DFT results

At the r2SCAN level, a Zn atom (bonded to 4 O; 3.75 Å from the defect) at an O vacancy (charge 0; the missing O was bonded to 2 Ga and 1 Zn; nearest metals Ga at 2.1 Å, Ga at 2.4 Å, Zn at 2.6 Å, In at 3.6 Å and In at 3.6 Å) in InGaZnO4 (amorphous, low density, 4.75 g/cm³) (remark: such values missed their lab check; a learned potential made the glass) shows a ⁶⁷Zn quadrupolar coupling constant C_Q of 26.7 MHz and an asymmetry parameter of the nuclear quadrupole interaction of 0.88.